1. amorphous InGaZnO4, Zn atom (neighbours O at 1.91, 1.93, 1.96 and 2.03 Å; nearest metal Ga at 2.92 Å), quenched structure 3, no defects: DFT (r2SCAN) (remark: not checked against measurements; a learned potential made the glass) initial-state Zn 1s binding-energy shift (relative to its element's mean in the defect-free film) -0.41 eV